According to PBEsol, N diffusion along the Σ9 (114)[11̄0] symmetric tilt grain boundary in bcc W (remark: the same calculation in r2SCAN missed its lab check) has a segregation energy from the energetically most favorable site in bulk tungsten (negative if exothermic) of -2.53 eV.